Simulation summary

r2SCAN meta-GGA gives Sc6PdAl3 in P21/m a plasma frequency of 1.71 eV, a rms Fermi velocity of 1.62 ×10⁵ m/s, a resistivity times mean free path of 29.8 ×10⁻¹⁶ Ω m², a lowest plasma frequency of 1.36 eV, a highest plasma frequency of 2.07 eV and a resistivity times mean free path along best axis of 20.6 ×10⁻¹⁶ Ω m².